At the ωB97M(2) with measured sublimation enthalpies level, the reaction Mo(C6H6)2(g) + 6 NH3(g) → Mo(s) + C6H6(g) + 6 HCN(g) + 9 H2(g) (remark: the same calculation in ωB97M-V missed its lab check) shows a ΔH_rxn(298 K) of 9.19 eV.

According to r²SCAN+rVV10, Ta_3 on ML 1T-SnS2 (lowest form found, including any reaction with the surface) (remark: this method missed its lab check; it reacts with the surface, and a lower structure may well be missing) has a per-atom energy with the bulk metal as zero of -0.11 eV and a cohesive energy per atom of the adsorbed cluster, including its bonding to the surface, vs. free atoms (positive = bound) of 8.41 eV.

At the r²SCAN molecular dynamics level, the recoil ejection of TiCl from the surface of (100) surface of TiN, initially bare, where 2.8 N per nm² are each replaced by 3 Cl (kick along the outward normal to the group TiCl as a whole with ligands that it shared with its neighbours, which has 1 Ti-N, 3 Ti-Cl and 1 Cl-Ti bonds to the surface and whose Ti lies 0.48 Å below the highest atom, 0.71 nm² cell at 0 K, one trajectory after a recoil of 10.74 eV) shows a ΔE_pot(t = 10.28 fs) of 1.15 eV, a ΔE_pot(t = 21.52 fs) of 2.12 eV, a ΔE_pot(t = 32.94 fs) of 2.77 eV, a ΔE_pot(t = 46.29 fs) of 3.45 eV, a ΔE_pot(t = 59.53 fs) of 4.19 eV and a ΔE_pot(t = 74.53 fs) of 4.85 eV.

At the finite-field PBEsol level, those unreacted O-H bonds that were held in place (4 per cell) around the step O-HfCl3* + H2O → O-HfCl2(OH)* + HCl (earlier: HfCl4 binds at O-H and loses Cl as HCl) on hydroxylated m-HfO2(-111) with 2.3 terminal and 2.3 bridging OH groups per nm² (1.3 nm² cell) (remark: not checked against measurements; the product may have lower forms; each bond is taken as a local mode) shows a total stretching-mode intensity IIR after the reaction step (surface-normal field) of 85 km/mol.

According to rev-vdW-DF2//r²SCAN+rVV10, TiI4 adsorbate on Si(111) with a complete Si–H termination layer (coverage 0.87 per nm², intact) (remark: not checked against measurements) has an adsorption energy E_ads (negative = exothermic) of -0.44 eV.

According to PBE0-D3(BJ)//ωB97X-D3(BJ), the gas-phase protolysis MoCp2Cl2 + HI → MoCp2ClI + HCl (remark: the same calculation in ωB97M-V missed its lab check on transition metals' reaction enthalpies) has a 298 K reaction enthalpy of -26.6 kJ mol⁻¹.

According to PBEsol ΔSCF on r²SCAN+rVV10 geometries, a C atom (in C5H12AlO; bonded to 3 H and C, and to Ta of the surface) of reacted AlMe2(OiPr) (split into C5H12AlO (on Ta) and H (on Ta)) on bare Ta(110) surface (coverage 0.81 per nm²) (remark: not checked against measurements; other products may be lower) has a core-level C 1s binding-energy shift (relative to C bonded to 3 H and C in gaseous AlMe2(OiPr), after adding the adsorbate-free surface's work function) of -0.75 eV.

At the r²SCAN-D4/SMD//B3LYP-D4 level, the aqueous cleavage of the Si-Si bond of SiH(OSiH3)(SiH3)-SiH3 (a cluster model of silicon's native oxide) by OH⁻ with N(CH3)4⁺ (3 further explicit waters, etchant at 1 mol/L, its parts already together, associative path) (remark: this method missed its lab check; the change with temperature is unreliable; rough, as its top isn't a saddle) shows a log₁₀(k_TST/s⁻¹) per bond (80 °C, [preassociated etchant] = 1 M) of 7.8.

At the r²SCAN+rVV10 level, Er-doped polar orthorhombic ZrO2 (Pca2₁) with Er on 6.25% of cation sites and charge-compensating vacancies on 1.56% of O sites ((111) film at 0% biaxial strain, one quasi-random Zr30Er2O63 cell) shows an average bond length of O of 2.147 angstrom.

At the r²SCAN+rVV10 level, the band of the bend of OH bonded to Hf and Si (one mode per cell) at the reacting site before the step O-HfBr3* + H2O → O-HfBr2(OH)* + HBr (earlier: HfBr4 binds at O-H and loses Br as HBr) on hydroxylated (101) face of α-cristobalite SiO2 with 4.9 OH nm⁻² present as single silanols (1.6 nm² cell) (remark: such values missed their lab check in r2SCAN+rVV10) shows a harmonic normal-mode frequency of 1151 cm-1 and a vibrational wavenumber in the harmonic approximation with hydrogen exchanged for deuterium of 873 cm-1.

At the r2SCAN meta-GGA level, an O atom (bonded to 3 Ga; 2.99 Å from the defect) at an O vacancy holding two H (charge 0; as two H on metals; the missing O was bonded to 3 Ga; nearest metals Ga at 1.8 Å, Ga at 1.9 Å, Ga at 2.0 Å, Ga at 2.8 Å and Ga at 3.2 Å) in Ga2O3 with an amorphous structure (remark: not checked against measurements; a learned potential made the glass; with the core hole its sign may differ) shows an O 1s binding energy shift in the initial-state approximation, relative to the O mean in the pristine film of -0.26 eV and an initial-state contribution to the O 1s binding energy shift, referenced to the same atom with no defect present of -0.03 eV.

At the r²SCAN + a Boltzmann size-effect model level, Ca2Pt2Cd (No. 71) ((110) top surface, current in that plane and perpendicular to [1-11], single crystal with fully diffuse surfaces) (remark: not checked against measurements; its bulk resistivity comes from a calculation that missed its lab check) shows a resistivity of a 5 nm wide square wire at 295 K of 51.0 uOhm cm, a resistivity of a 10 nm wide square wire at 295 K of 30.9 uOhm cm and a resistivity of a 20 nm wide square wire at 295 K of 20.9 uOhm cm.

According to r2SCAN meta-GGA, Ta substituting for Si at the coincidence interface of tetragonal MoSi2(110) with Ti-terminated TiN(111) (one solute atom per 0.71 nm², matched at 4:9 surface cells, rotated by 0.1°, TiN strained by 0.9% and 0.6%) (remark: not checked against measurements; an idealized interface, with no sites tried inside the TiN; the conductor would break within itself first) has an impurity segregation energy to the cleaved TiN face from substitutional solution in bulk MoSi2 (negative favours segregation) of 0.86 eV.

At the RPBE//rev-vdW-DF2 level, the reaction MoH2Cp2* → MoH2(cyclo[CCHCHCHCH])(Cp)* + H* on Si-terminated tetragonal MoSi2(112) precovered with 4.8 CH3 per nm² (1.65 nm² cell) (remark: it binds differently on the clean surface) shows a TS energy shift, covered minus clean surface, gas-referenced of 2.10 eV.

At the r²SCAN on HSE06 geometries level, Se on C's site in C (Fd-3m) (charge +1, spin 1/2, about Cs symmetry, nucleus: C with 3 C at 1.52 to 1.53 Å and 1 Se at 1.84 Å, 1.84 Å from the atom with the most spin) shows a Voronoi atomic spin population ρ of 0.024 electrons.

According to r²SCAN on HSE06 geometries, Al-site Zr neighboring a N monovacancy in 2H-aluminum nitride (charge +1, spin 1/2, about Cs symmetry, nucleus: Al with 4 N at 1.87 to 1.89 Å, 3.18 Å from the atom with the most spin, mean of 2 alike) (remark: the isotropic part lacks core polarization) has an isotropic hyperfine parameter a for ²⁷Al of 6.28 MHz and a ²⁷Al dipolar hyperfine coupling b (A∥ = a_iso + 2b) of 0.64 MHz.